First-principles data

Crystal & Case & Method & Remark & Transition level above valence band of monolayer MoS2 (0/-1) [eV] & Transition level below conduction band of monolayer MoS2 (0/-1) [eV] & Transition level above valence band of amorphous HfO2 (0/-1) [eV] & Transition level below conduction band of amorphous HfO2 (0/-1) [eV] & Transition level above valence band of monolayer MoS2 (-1/-2) [eV] & Transition level below conduction band of monolayer MoS2 (-1/-2) [eV] \\
\hline
oxygen interstitial (O_i) in the vicinity of the monolayer MoS$_2$/a-HfO$_2$ interface & 5.5 Å from interface 1 in a-HfO$_2$, coordinated by 1 Hf and 1 O in the +1 charge state and by 3 Hf in the -2 charge state & HSE06+D3(BJ) & one site in one model; a metastable level; includes a wider rearrangement of the stack; the defect moves or rebonds away from this site; its depth differs with its charge; this method missed its lab check & 1.30 & 0.82 & 2.16 & 3.39 & 0.94 & 1.18 \\